DFT results

compound	symmetry	functional	result
LiLaW$_{2}$O$_{8}$ (lithium lanthanum tungsten oxide)	No. 2	r2SCAN meta-GGA	E above hull 0.0 meV atom⁻¹; cohesive energy of the solid 6.43 eV/atom; calculated density 6.64 g/cm^3; spin-orbit-corrected formation energy per atom -2.736 eV/atom
VIrAl2	Fm-3m	r2SCAN meta-GGA	V spin moment magnitude (with SOC) 2.26 μ_B; total spin magnetization with SOC 2.82 μB per formula unit
Y$_{6}$Sb$_{2}$As$_{3}$Te	No. 12	r2SCAN+rVV10	unscreened Drude plasma energy 3.15 eV; lowest unscreened intraband plasma energy over electric-field directions 3.01 eV; lowest plasmon energy ħω_pl 0.84 eV; above-plasmon transparency window width 0.18 eV; percentage of solar radiation absorbed by an opaque slab 63 %; VLT (10 nm film) 40 %
AgMoSbO$_{6}$	No. 163	r2SCAN meta-GGA	energy offset between the first and second valence bands 0.18 eV
NpTaO$_{5}$ (neptunium tantalum oxide)	No. 15	r2SCAN+U	highest spin moment in any atom-centred sphere 1.71 μ_B
Zr2NiSi2	C2/m	r2SCAN meta-GGA	second-order elastic constant C$_{44}$ 111 GPa; second-order elastic constant C$_{55}$ 98.5 GPa; second-order elastic constant C$_{66}$ 105 GPa; second-order elastic constant C$_{15}$ -13.5 GPa; second-order elastic constant C$_{25}$ 11.6 GPa; second-order elastic constant C$_{35}$ 9.1 GPa
AgCoF$_{4}$ (silver cobalt fluoride)	No. 65	r2SCAN+U	computed bandgap energy 0.7 eV
LaBi4Fe5O15	P1	r2SCAN+U	effective density of states at the valence band edge at 300 K 3.7e+20 cm^-3; energy separation to the next valence band of the same spin 0.01 eV; magnitude of the VBM offset between spin channels 0.03 eV
ScMn6Ge6	P6/mmm	r2SCAN meta-GGA	average interband ε₂ between 800 and 2500 nm 36
Y2ScAgO	P4/mmm	r2SCAN meta-GGA	elastic shear modulus 52.3 GPa; E 132 GPa; transverse contraction ratio 0.26; calculated density 5.79 g/cm^3; hydrostatic bulk modulus 90.2 GPa; universal anisotropic index 0.10
intermetallic Hf$_{2}$GaBi$_{3}$	No. 115	r2SCAN meta-GGA	bulk modulus B 86 GPa
intermetallic LaAgZn$_{11}$	No. 12	r2SCAN meta-GGA	spectral width of the hyperbolic regime 0.00 eV; average interband ε₂ between 800 and 2500 nm 52